Si–H bond-breaking reaction of the model silicon cluster SiH(SiH₃)₂-H with water in the aqueous phase, 1 further explicit water, in pure water, direct path with no adduct / ωB97M-V/C-PCM//B3LYP-D4 (remark: this method missed its lab check) / Gibbs free energy of association of the separated reactants into the reactant complex at 25 °C 26.2 kJ mol⁻¹ / free energy barrier measured from the isolated reactants at 25 °C for forming Si–O and breaking Si–H with 2 H transfers 166.7 kJ mol⁻¹ / G_rel of the product complex (25 °C, reference: infinitely separated reactants) -26.0 kJ mol⁻¹
the gas-phase dissociative ionization e⁻ + Ga(EtCp)Me2 → Ga(EtCp)Me + CH3⁺ + 2 e⁻ / B2GP-PLYP-D3(BJ)//ωB97X-D3(BJ) (remark: not checked against measurements) / 0 K thermochemical threshold energy 12.89 eV
free pair of neutral cadmium and gold atoms, lowest state identified, atoms colliding head-on, vs. initial relative kinetic energy / scalar-relativistic Hartree-Fock (remark: not checked against measurements) / minimum internuclear distance at a collision energy of 1 eV 2.214 Å / minimum internuclear distance at a collision energy of 3 eV 2.049 Å / minimum internuclear distance at a collision energy of 10 eV 1.809 Å / minimum internuclear distance at a collision energy of 30 eV 1.563 Å / minimum internuclear distance at a collision energy of 100 eV 1.273 Å / minimum internuclear distance at a collision energy of 300 eV 1.009 Å
interstitial O atom in the vicinity of the a-SiO₂/a-InGaZnO₄ interface, 2.9 Å into the amorphous InGaZnO4 from interface 2, bonded to 2 O + 1 Zn at charge +2, bonded to 1 In + 1 Si + 2 Zn at charge -2 / HSE06 (remark: one site in one model; the glass itself may hold the carrier; its depth differs with its charge; this method missed its lab check; includes rebonding) / offset ΔQ of the potential energy minima in the configuration coordinate diagram, +2/+1 8.5 amu^½ Å
InP (No. 216), shear displacement of 1/6[112̄] across the (111) slip plane, glide set, εzz = +3% with z normal to the slip plane, energies as enthalpies at the resulting constant σzz / r2SCAN / slip vector magnitude 2.412 Å
zinc blende GaP, nitrogen replacing phosphorus adjacent to an interstitial hydrogen atom, lowest-energy configuration for each charge state / HSE06 (remark: not checked against measurements) / shift of the defect formation energy on -1.5% hydrostatic volume change, q = +1, Fermi level pinned at the valence band maximum -42 meV / shift of the defect formation energy on +1.5% hydrostatic volume change, q = +1, Fermi level pinned at the valence band maximum 38 meV / strain-induced change in formation energy of the defect in charge state +1 with the Fermi level at the valence band maximum, most favourable orientation, (001) biaxial strain of -2% -4 meV / strain-induced change in formation energy of the defect in charge state +1 with the Fermi level at the valence band maximum, most favourable orientation, (001) biaxial strain of +2% 176 meV / E_form(ε = -1%) − E_form(ε = 0), uniaxial σ ∥ [110], q = +1, EF = EV, lowest-energy orientation 7 meV / E_form(ε = +1%) − E_form(ε = 0), uniaxial σ ∥ [110], q = +1, EF = EV, lowest-energy orientation 6 meV
cleavage of the Ge–Si bond by aqueous F⁻ in the Ge(SiH₃)(OH)₂-SiH₃ cluster model of SiGe, explicit solvation by 2 further H2O, 1 mol dm⁻³ etchant, by an associative mechanism / r2SCAN-D4/SMD//B3LYP-D4 (remark: this method missed its lab check; ωB97M-V's barriers for Ge and SiGe are far above those from measured etch rates) / Gibbs free energy barrier at 25 °C (largest rise from the reactants or any preceding minimum) 103.5 kJ mol⁻¹ / log10 of the reaction rate per bond in 1/s from the Eyring equation at 25 °C with 1 M etchant -5.3
germanium substituting for a single nickel atom 4.4 Å beneath the nickel-terminated (100) surface of delta-Ni₂Si, shortest axis b, longest axis c / RPBE on rescaled rev-vdW-DF2 geometries (remark: the same calculation in rev-vdW-DF2 missed its lab check on pure metals; the clean slab may be magnetic) / E_sub (Ge from Ge(s), Ni to FM Ni(s)) 2.21 eV